Calculations on a neutral As vacancy (V_As) (site 1 of 2) in YScAs2O8 (I-4m2) (36-atom host supercell) with r2SCAN yield a cell spin magnetic moment of 5 Bohr magnetons and a largest atomic spin magnetic moment of 1.101 Bohr magnetons.

With r2SCAN, we obtain for the (111) facet of Nb2Ru6B (Fm-3m) (t_film = 4.5 Å) a density of electronic states g(E) within roughly 0.2 eV on either side of the Fermi level of 1.275 states/eV per atom.